| Formula | Space group | Functional | Remark | Magnetization M [μB/atom] |
|---|---|---|---|---|
| α-CTa<sub>2</sub> | P-3m1, no. 164 | LDA | - | 0.00 |
| phenakite-type Be<sub>2</sub>GeO<sub>4</sub> | - | r2SCAN | - | 0.00 |
| tetragonal Pd<sub>9</sub>TmZr<sub>2</sub> | P4/mmm, no. 123 | r2SCAN | 4f moments left out | 0.00 |
| cubic Br<sub>6</sub>InNaRb<sub>2</sub> | Fm-3m, no. 225 | r²SCAN+rVV10 | - | 0.00 |
| cubic Fe<sub>13</sub>Ir<sub>3</sub> | Pm-3m, no. 221 | r2SCAN | - | 2.43 |
| rhombohedral Al<sub>5</sub>N<sub>8</sub>Ti<sub>3</sub> | R-3m, no. 166 | r2SCAN | - | 0.00 |
| monoclinic Ba<sub>19</sub>In<sub>9</sub>N<sub>9</sub> | C2/m, no. 12 | r2SCAN | - | 0.00 |
| hexagonal C<sub>18</sub>Hf<sub>36</sub>Si<sub>17</sub>Zr | P-6m2, no. 187 | r2SCAN | - | 0.00 |